Simulation summary

Calculations on Ba2RuTaO6 (Fm-3m) with GGA-PBE yield a net magnetization of 0.10 μB per atom. Calculations on CoFe3B4 (Pm, No. 6) (uniaxial strain ∥ [001]: +1%) with r²SCAN yield a net magnetization of 0.67 μB per atom. Calculations on CrBaSb2 (I4/mmm, No. 139) (P = 4 GPa) with optB88-vdW yield a net magnetization of 0.00 μB per atom. Calculations on IrMnLiO4 (Imma, No. 74) with PBE+U yield a net magnetization of 0.44 μB per atom. Calculations on Sc2RuAlO6 (I4/m) with LDA+U yield a net magnetization of 0.10 μB per atom. Calculations on CsCl-type CoSi (Pm-3m) with GGA-PBEsol yield a net magnetization of 0.24 μB per atom. With GGA-PBEsol, we obtain for MnInO3 (P63/mmc, No. 194) (ε_biax = -2.4% in the (0001) plane) (remark: not the ground state) a net magnetization of 0.72 μB per atom. With GGA-PBE, we obtain for Fe2IrCo (Cmmm) a net magnetization of 1.93 μB per atom. Calculations on MnNb4Si (P4/mcc, No. 124) with GGA-PBE yield a net magnetization of 0.00 μB per atom. Calculations on Pt5Pd4Fe2Mn (Pmm2, No. 25) (+2% [010] uniaxial strain, lateral dimensions fixed) with r²SCAN yield a net magnetization of 1.17 μB per atom. Calculations on Cr2O3 (R-3c) (at 10 GPa) with rev-vdW-DF2 yield a net magnetization of 0.00 μB per atom. Calculations on SnRuSr2O6 (P4/mmm, No. 123) with r²SCAN yield a net magnetization of 0.20 μB per atom.